Simulation summary

Co1 Na2 O3 (Cmc21, orthorhombic) by DFT (PBE) → volume 14.6 Å³/atom